Within r2SCANh, M-type LuTaO4 [C2/c] is found to have a net magnetic moment of 0.00 μB/atom.
Within r2SCAN, scandium nickel iridium boride (Sc2NiIr5B2) [P4/mbm, tetragonal] is found to have a net magnetic moment of 0.00 μB/atom.
Within r2SCAN+rVV10, Li2CaSiO4 [I-42m] is found to have a net magnetic moment of 0.00 μB/atom.
lead iron fluoride (PbFe2F6) [Fddd, orthorhombic] was studied in PBE+U, where its net magnetic moment equals 0.00 μB/atom.
Within r2SCAN, cadmium iron selenide (CdFe2Se4) [I-4, tetragonal] is found to have a net magnetic moment of 0.00 μB/atom.
Within r2SCAN, barium strontium aluminum oxide (BaSrAl4O8) [Imm2, orthorhombic] is found to have a net magnetic moment of 0.00 μB/atom.
Within r2SCAN, ThTi2N4 [Pbcn] is found to have a net magnetic moment of 0.00 μB/atom.
CsLa4Sb3Se2 [R3m, rhombohedral] was studied in HSE06, where its net magnetic moment equals 0.00 μB/atom.
YHTe [P6_3/mmc, hexagonal] was studied in PBE, where its net magnetic moment equals 0.00 μB/atom.
Within r2SCAN, Be2(PO4)F [P2_1, monoclinic] is found to have a net magnetic moment of 0.00 μB/atom.
Within r2SCAN, EuPt4Ag intermetallic [F-43m, cubic] (remark: the magnetic order is undecided) is found to have a net magnetic moment of 1.14 μB/atom.
Within PBEsol, FeTiSiO5 [Cc, monoclinic] is found to have a net magnetic moment of 0.00 μB/atom.